Simulation summary

1. brownmillerite Sr2In2O5 [Ima2, #46], uniaxially strained by +1.6% along [100], zero transverse strain: PBE strain energy per atom 1.814 meV per atom, uniaxial stress σ (positive in tension) 2.191 GPa
2. rocksalt lead monotelluride [Fm-3m, #225], -2.4% uniaxial strain parallel to [001]: PBE strain energy per atom 7.816 meV per atom, uniaxial stress σ (positive in tension) -3.107 GPa
3. ZrGeTe [P4/nmm, #129], -2.4% uniaxial strain parallel to [001]: r²SCAN+rVV10 strain energy per atom 4.358 meV per atom, uniaxial stress σ (positive in tension) -3.095 GPa
4. Ga2AlAs3 [P3m1], +0.8% biaxial strain in the (0001) plane: PET-OMAD-S+D3(BJ) (machine-learned potential) strain energy per atom 1.365 meV per atom, average of the two in-plane principal stresses (tension taken as positive) 1.210 GPa
5. In5PAs4 [I-4m2], -1.5% uniaxial strain along [110]: PBEsol strain energy per atom 0.937 meV per atom, uniaxial stress σ (positive in tension) -0.681 GPa
6. TaNb2CN2 [Imm2, #44], -1% (010) biaxial strain: PET-OMat-S (machine-learned potential) strain energy per atom 4.291 meV per atom, average of the two in-plane principal stresses (tension taken as positive) -6.561 GPa
7. strontium nitride chloride [R-3m, #166], -1% (0001) biaxial strain: CHGNet 0.3.0+D3(BJ) (machine-learned potential) strain energy per atom 1.085 meV per atom, average of the two in-plane principal stresses (tension taken as positive) -0.815 GPa
8. ordered Ge1.5Si1.5N4 [R3, #146], -0.8% (0001) biaxial strain: PET-MAD-S 1.6 (machine-learned potential) strain energy per atom 2.204 meV per atom, average of the two in-plane principal stresses (tension taken as positive) -4.415 GPa